| Compound | Symmetry | Case | Functional | Remark | Result |
|---|---|---|---|---|---|
| Cu3Ge | Pmmn | slip by [010] on (201), between atomic planes 1.47 Å apart, axes b < c < a | LDA on r²SCAN geometries | not checked against measurements | unstable stacking fault energy (relaxed only along the normal) 1345 mJ/m² |
| P-doped amorphous SiO2 (PSG) with eight Si atoms for every P atom (simulation cell Si₃₂P₄O₇₄) | - | reaction Si-O + HCl → Si-Cl + H-O of one molecule with one Si-O bond, for one representative 1.61 Å Si–O bond, attacked Si coordinated by 4 O, leaving O by 2 Si, Si–O–Si angle 158° | rev-vdW-DF2 on r²SCAN+rVV10 geometries | barely checked against measurements; the glass is a bond-switching model; probably about 0.2 eV too low, to judge by coupled cluster on molecules | transition-state energy (relative to the free gas and the empty glass) 1.78 eV; activation barrier (from the molecule's lowest state beside the bond) 2.01 eV |
| transition state of the gas-phase reaction MoF6 + cyclo[NHSiH2NHSiH2] → Mo(cyclo[NSiH2NHSiH2])F5 + HF | - | singlet path; second reactant: a molecular model of a silazane ring of two Si; surface modeled: silicon nitride | ωB97X-D3(BJ) | - | H-F distance (forming bond) 1.06 Å; H-F Mayer bond order (forming bond) 0.66 |
| cyclo[CH(CH₂CH₃)CH₂CH₂CH₂CH₂]* + * → cyclo[C(CH₂CH₃)CH₂CH₂CH₂CH₂]* + H* over Mo(110) | - | - | optB88-vdW//rev-vdW-DF2 | the same calculation in rev-vdW-DF2 missed its lab check | activation barrier from the adsorbed reactant 0.93 eV; energy of the transition state relative to the gas-phase reactant 0.06 eV |
| TiSi₂(001) (Strukturbericht C54, clean surface) | - | surface Ti atom (bonded to H and 7 Si, and to Si of the adsorbate; 0.1 Å above the adsorbate-free surface's top heavy atom) beside intact adsorbed SiH4, θ = 0.64 nm⁻² | r²SCAN+rVV10 | the thin slab distorts; the surface is metastable, as it has a lower form | bond length Ti-H 1.85 Å; shortest bond length Ti-Si 2.59 Å; longest bond length Ti-Si 2.95 Å; bond length Ti-Si (to the adsorbate) 2.65 Å |
| a-InGaZnO (In:Ga:Zn = 1:1:4) | - | In atom (bonded to 5 O; 3.71 Å from the defect) at interstitial H (charge +1; as a hydroxyl; nearest metals Ga at 2.5 Å, Zn at 2.5 Å, Zn at 2.6 Å, Zn at 2.7 Å and In at 2.8 Å) | r2SCAN | such values missed their lab check, which had only other elements; a learned potential made the glass | quadrupole coupling C_Q of ¹¹⁵In 154 MHz; field-gradient asymmetry η 0.33 |
| initially bare Si(100), with buckled dimers (p(2×2)), after adsorbing 6.8 HBr per nm² | - | removal of one surface atom as SiHBr2(g), 1.18 nm² cell | rev-vdW-DF2//r²SCAN+rVV10 | not checked against measurements; a rebuilt layer, which a real surface needn't reach; an upper bound | removal energy (at the easiest site found, with any ligands taken from the surface) 2.91 eV |
| a-InGaZnO (In:Ga:Zn = 1:3:6) | - | Zn atom (bonded to 4 O; 2.40 Å from the defect) at interstitial H (charge -1; as a hydroxyl; nearest metals Zn at 2.4 Å, Zn at 2.4 Å, In at 2.6 Å, Zn at 2.7 Å and Zn at 2.7 Å) | r2SCAN | such values missed their lab check; a learned potential made the glass; metals trap two of the electrons, and in HSE06 such forms are almost never as stable as charge +1 | quadrupole coupling C_Q of ⁶⁷Zn 24.9 MHz; field-gradient asymmetry η 0.67 |
| Hf-doped Sr₂TiO₄ (Ruddlesden-Popper phase, 1 Ti replaced per 4 formula units) | - | P4/m, zero stress, ideal RP cell axes, a ≤ b | PBEsol on r²SCAN+rVV10 geometries | this method missed its lab check | optical permittivity along a 4.84; optical permittivity along b 4.84; optical permittivity along c 4.65 |
| Ga1 N1 | P6₃mc | Te_N at the ESF on the (0001) plane, defect charge of +1 | r2SCAN | not checked against measurements | segregation energy (on the site nearest the fault plane, negative if bound, from the side of the polar fault on which the guest's energy is lower) 0.133 eV; segregation energy (on the lowest site near the fault, negative if bound, from the side of the polar fault on which the guest's energy is lower) -0.048 eV |
| GdScO₃ with the perovskite structure | - | Pnma, stress-free, axes apc ≤ bpc ≤ cpc | r²SCAN+rVV10 | this method missed its lab check | soft-mode frequency along a 129 cm-1; soft-mode frequency along b 172 cm-1; soft-mode frequency along c 172 cm-1; soft-mode share of the ionic permittivity along a 0.62; soft-mode share of the ionic permittivity along b 0.27; soft-mode share of the ionic permittivity along c 0.27 |
| perovskite SrTiO3 with 1 La for Sr and 1 Al for Ti in 4 formula units | - | lowest arrangement found, (001) film at -1% biaxial strain, space group P2 | PBEsol | not checked against measurements; for one orientation of the dopants | strain energy relative to the stress-free cell 4.5 meV per formula unit; mean in-plane stress (positive if tensile) -2.0 GPa |
| surface reaction (CH₃)₂NNH₂(a) → CH₃N(CH₃)NH(a) + H(a) on the N termination of ε-TaN(10-11) | - | - | rev-vdW-DF2 | this method missed its lab check | activation barrier from the adsorbed reactant 0.42 eV; energy of the transition state relative to the gas-phase reactant -1.64 eV |
| P42/nmc tetragonal ZrO₂, Ga on 6.25% of cation sites, compensating O vacancies on 1.56% of O sites | - | epitaxially strained to the (111) plane of the polar phase at -2% biaxial strain, in its own lowest-energy orientation, single Zr₃₀Ga₂O₆₃ SQS | r²SCAN+rVV10 | this method missed its lab check | mean static permittivity (at fixed strain) 44.1; static permittivity normal to the film (at fixed strain, with its fourfold axis at about 55° to the film's normal) 59.9; lowest principal static permittivity (at fixed strain) 18.9; middle principal static permittivity (at fixed strain) 36.3; highest principal static permittivity (at fixed strain) 77.0 |
| Zn/Zr co-substituted wurtzite AlN with cation-site fractions of 8.33% Zn and 8.33% Zr | - | (0001) film, -2% biaxial strain, one Al₄₀Zn₄Zr₄N₄₈ SQS | r²SCAN+rVV10 | - | mean Born effective charge of Al (perpendicular to c) 2.58 e; mean Born effective charge of Al (along c) 2.72 e; mean Born effective charge of Zn (perpendicular to c) 1.74 e; mean Born effective charge of Zn (along c) 1.97 e; mean Born effective charge of Zr (perpendicular to c) 3.87 e; mean Born effective charge of Zr (along c) 4.35 e |
| gas-phase ion-pair formation e⁻ + Mo(cod)(CO)4 → Mo(cod)(CO)3⁻ + CO⁺ + e⁻ | - | cod: 1,5-cyclooctadiene | ωB97M-V//ωB97X-D3(BJ) | not checked against measurements | thermochemical threshold energy at 0 K 14.40 eV |
| surface reaction Al(CH₃CH(CH₂)CH₃)2(acac)(ads) → Al(CH₃CH(CH₂)CH₃)(acac)(ads) + CH₃CH(CH₂)CH₃(ads) on Al/Rh-terminated RhAl(110) | - | acac: acetylacetonate | harmonic transition-state theory on optB88-vdW//rev-vdW-DF2 | the same calculation in rev-vdW-DF2 missed its lab check on barriers; only an estimate, as no saddle converged | log10 of the forward rate constant in s⁻¹ (200 °C) 7.6; log10 of the forward rate constant in s⁻¹ (300 °C) 8.4; log10 of the forward rate constant in s⁻¹ (400 °C) 9.0; log10 of the backward rate constant in s⁻¹ (300 °C, per site at unit coverages) 4.3; log10 of the reaction probability per collision from the gas (300 °C) 0.0 |
| α-AlF3(11-20) | - | reaction Al* + 3 F* + 2 Hhfac(g) → Al vacancy + AlF(hfac)2(g) + 2 HF(g) at a top Al atom (originally bonded to 5 F), 1.39 nm² cell | rev-vdW-DF2//r²SCAN+rVV10 | r2SCAN+rVV10 missed its lab check on which materials etch | overall reaction energy per atom removed 2.69 eV |
| amorphous In-Ga-Zn oxide (In:Ga:Zn = 1:2:1) | - | O atom (neighbours Ga at 1.92 Å (which has 5 O), Zn at 1.94 Å (5 O), In at 2.28 Å (5 O), In at 2.29 Å (5 O); 2.97 Å from the defect) at an O vacancy (charge +1; the missing O was bonded to 3 In; nearest metals In at 2.0 Å, In at 2.2 Å, In at 2.8 Å, Ga at 3.3 Å and Ga at 3.9 Å) | HSE06 on r²SCAN geometries | a learned potential made the glass; this form is never the stable one in HSE06 | net s spin on the atom (in its PAW sphere) 0.011 electrons; net p spin on the atom (in its PAW sphere) 0.079 electrons |
| alpha-quartz SiO₂ | - | vanadium on the Si site, charge -1, spin 1, about C2 symmetry, nucleus: O with 1 Si at 1.58 Å and 1 V at 1.86 Å, 1.86 Å from the atom with the most spin, mean of 4 alike | PBEsol on HSE06 geometries | - | isotropic ¹⁷O hyperfine coupling a 4.93 MHz; axial ¹⁷O hyperfine coupling b (A∥ = a + 2b) 1.45 MHz; quadrupole coupling eQVzz/h of ¹⁷O -2.97 MHz; net spin on the atom (in its Voronoi cell) 0.047 electrons |
| a-InGaZnO₄ obtained at a quenching rate of 3 K ps⁻¹ | - | O atom (neighbours Ga at 1.89 Å (which has 4 O), Zn at 1.96 Å (4 O), Zn at 2.02 Å (4 O), Ga at 2.09 Å (3 O); 3.23 Å from the defect) at an O vacancy holding one H (charge -1; as H on metal; the missing O was bonded to 2 Ga and 1 Zn; nearest metals Ga at 1.6 Å, Zn at 1.7 Å, Ga at 2.1 Å, Ga at 3.1 Å and Zn at 3.5 Å) | LAK on r²SCAN geometries | such values missed their lab check; a learned potential made the glass; it may ionize in a larger cell; metals trap two of the electrons, and in HSE06 such forms are almost never as stable as charge +1; the sign means little, as η is near 1 | quadrupole coupling C_Q of ¹⁷O 2.77 MHz; field-gradient asymmetry η 0.95 |
| dissociation of adsorbed CH₃CH₂CH into CH₃CH₂C* and H* on Si-terminated TaSi₂(10-12) | - | - | harmonic transition-state theory on RPBE//rev-vdW-DF2 | - | log10 of the forward rate constant in s⁻¹ (200 °C) 8.6; log10 of the forward rate constant in s⁻¹ (300 °C) 9.4; log10 of the forward rate constant in s⁻¹ (400 °C) 10.0; log10 of the backward rate constant in s⁻¹ (300 °C, per site at unit coverages) 7.2 |
| dissociation of adsorbed AlClI₃ into AlClI₂* and I* on Al-terminated Al₃Ti(110) | - | - | rev-vdW-DF2 | further bonds break past the saddle | Al-I distance in the transition state (breaking bond) 3.60 Å; magnitude of the transition state's imaginary frequency (rigid slab) 16 cm-1; net Bader charge on the adsorbate in the transition state -1.75 e; zero-point correction to the forward barrier 0.00 eV |
| antipolar Pbca-Hf₀.₅Zr₀.₅O₂ with 3.12% of the host cations replaced by calcium and 1.56% of the oxygen sites left vacant to compensate | - | epitaxially strained to the (001) plane of the polar phase at +1% biaxial strain, in its own lowest-energy orientation, single Zr₁₆Hf₁₅CaO₆₃ SQS | r²SCAN+rVV10 | not checked against measurements | energy relative to the polar Pca21 film -19.3 meV per formula unit |
| gaseous PtF4 | - | name: platinum tetrafluoride | PBE0-D3(BJ)//ωB97X-D3(BJ) | the singlet is spin-contaminated, so the true gap is probably about twice this | electronic energy of the singlet relative to the triplet 0.25 eV |
| C-for-Si substitution at the CSL interface of tetragonal MoSi₂(110) and TiN(111) (Ti-terminated) | - | 1 solute per 0.71 nm², 4:9 surface unit cell match, twist angle 0.1°, TiN strain 0.9% and 0.6% | r2SCAN | not checked against measurements; an idealized interface, with no sites tried inside the TiN; the solute relaxes over 1 Å off that site | segregation energy from a substitutional site in bulk MoSi2 (negative if bound) (most stable site) -2.05 eV |
| the reaction CH2NH2* → CH2* + NH2* on Ru(0001) | - | - | RPBE//rev-vdW-DF2 | - | activation barrier from the adsorbed reactant 1.16 eV |
| second transition state in the aqueous cleavage of the Si-N bond of Si(NH2)3-NH2 (a cluster model of silicon nitride) by HF2⁻ with NH4⁺ | - | 3 further explicit waters, etchant at 1 mol/L, its parts already together, associative path; at this point: H transfer | B3LYP-D4/C-PCM | - | Si-N distance (bond to the leaving group) 1.818 Å; magnitude of the imaginary frequency 918 cm-1 |
| third transition state in the aqueous cleavage of the Si-N bond of Si(NH2)3-N(SiH3)2 (a cluster model of silicon nitride) by water (helped by ethylenediamine) | - | 3 further explicit waters, etchant at 1 mol/L, associative path; at this point: Si-N breaks | ωB97M-V/SMD//B3LYP-D4 | - | Si-N Wiberg bond order (bond to the leaving group) 0.07; intrinsic atomic orbital charge on the central Si 1.79 e; intrinsic atomic orbital charge on the leaving N -1.38 e |
| single gas-phase pair of neutral Mo and Xe atoms | - | lowest electronic state identified | scalar-relativistic r²SCAN | - | energy of the next electron configuration found above the lowest (1.3 Å apart) 0.18 eV; energy of the next electron configuration found above the lowest (1.4 Å apart) 0.03 eV; energy of the next electron configuration found above the lowest (1.5 Å apart) 0.48 eV; energy of the next electron configuration found above the lowest (1.6 Å apart) 0.91 eV; energy of the next electron configuration found above the lowest (1.8 Å apart) 0.96 eV; energy of the next electron configuration found above the lowest (2 Å apart) 0.55 eV |
| 4H-SiC | - | Mg on the Si site complexed with O at an interstitial site (Mg_Si–Oᵢ), polytype 4H, defect charge -2, local symmetry C1 | RPBE at r²SCAN's lattice | - | bond length O-C (at the defect) 1.417 Å |
| ZnMe2 adsorbed on bare Co(0001) | - | molecular adsorption, coverage 1.19 nm⁻² | r²SCAN+rVV10 | at best metastable, as a reacted form is lower in r2SCAN+rVV10 | net Bader charge on the adsorbate -0.08 e; work function change on adsorption -0.36 eV; magnitude of the adsorbate's Hirshfeld spin moment 0.02 μB |